Calculations on scandium orthovanadate (ScVO4) [Pnma] with r2SCAN+rVV10 yield a formation energy of -3.16 eV/atom.
With r2SCAN+rVV10, we obtain for SrLa2O4 [P3m1] a formation energy of -3.49 eV/atom.
Calculations on Mg8TiHg7 [P4/mmm] with DFT (r2SCAN) yield a formation energy of -0.17 eV/atom.
With DFT (r2SCAN), we obtain for Sr3Al10Si2 [C2/m] a formation energy of -0.26 eV/atom.
Calculations on tetragonal TlInTe2 [I4/mcm] with r2SCAN+rVV10 yield a formation energy of -0.48 eV/atom.
With DFT (r2SCAN), we obtain for K4TlVMo2O12 [P-1] a formation energy of -2.13 eV/atom.
Calculations on Ca2AlTaO6 [P21/c] with DFT (r2SCAN) yield a formation energy of -3.37 eV/atom.
Calculations on Mg2SiO4 [Fd-3m] with r2SCAN0 yield a formation energy of -3.08 eV/atom. In experiments on it, the formation enthalpy is -2133 kJ/mol, or -3.1584 eV/atom (γ, 298 K).
Calculations on In9Sn7OTe15 [R3m] with r2SCAN+rVV10 yield a formation energy of -0.35 eV/atom.
With DFT (r2SCAN), we obtain for Li8Sr2Al2Sb2Se5 [R-3m] a formation energy of -1.30 eV/atom.
Calculations on FeCoB2 [Pmc21] with DFT (r2SCAN) yield a formation energy of -0.23 eV/atom.
Calculations on SmAgTe2 [Pnma] with r2SCAN+rVV10 yield a formation energy of -1.09 eV/atom.